Calculated properties

| Compound | System | Functional | Remark | Vacancy-hop activation energy relative to Ti self-diffusion (migration barrier difference minus binding energy) [eV] |
|---|---|---|---|---|
| B on Ti's site in amorphous Ru50Ti50 | mean over sites | DFT-r2SCAN | this method missed its lab check; a learned potential made the glass; only 1 site gave a value; sites were chosen for an easy hop of the host's atom | -1.34 |